Calculated properties

| Compound | Symmetry | Case | Method | Remark | net spin moment [μB/atom] |
|---|---|---|---|---|---|
| FePtNi<sub>2</sub> (100) surface | I-4m2 | 7.3 Å slab | DFT-HSE06 | - | 1.36 |
| Ba4HfSn2RuO12 | R-3m | - | DFT-PBEsol | - | 0.10 |
| CsUAgSe<sub>3</sub> (110) surface | Cmcm | 8.1 Å slab | DFT-r2SCAN | - | 0.33 |
| Sc<sub>2</sub>Ti<sub>3</sub>Mn<sub>3</sub>P<sub>4</sub> | Pmm2 | - | DFT (LDA) | - | 0.43 |
| Sr<sub>2</sub>CuF<sub>8</sub> | C2/m | - | r2SCAN0 | - | 0.09 |
| EuTl<sub>3</sub> (111) surface | Pm-3m | 8.2 Å slab | DFT-r2SCAN | - | 1.84 |
| Fe<sub>2</sub>Si (10-10) surface | P-62m | 16.7 Å slab | DFT-HSE06 | - | 1.59 |
| Cs<sub>2</sub>MnBr<sub>6</sub> (111) surface | Fm-3m | 12.2 Å slab | DFT-HSE06 | - | 0.33 |
| TiMn<sub>2</sub>O<sub>6</sub> | P-31m | - | MS2 | not the ground state | 0.67 |
| Mn<sub>2</sub>SbVO<sub>6</sub> (010) surface | P2<sub>1</sub>/c | 5.4 Å slab | DFT-HSE06 | not the ground state | 1.00 |
| Co<sub>6</sub>Fe<sub>3</sub>AlIn<sub>2</sub> | Immm | - | r2SCAN+rVV10 | - | 1.34 |
| ScNbCo<sub>2</sub> | P4/mmm | - | DFT (LDA) | - | 0.00 |
| Zr<sub>4</sub>MnRh<sub>3</sub> (110) surface | P4/mmm | 6.8 Å slab | r2SCAN+rVV10 | - | 0.31 |
| Cr<sub>2</sub>ZrS<sub>4</sub> | C2/m | - | DFT-PBEsol | - | 0.85 |
| GdYC4 | Cmmm | - | DFT-PBEsol | - | 1.15 |
| LaTiGe (100) surface | P4/nmm | 4.1 Å slab | PBEsol+SOC | - | 0.37 |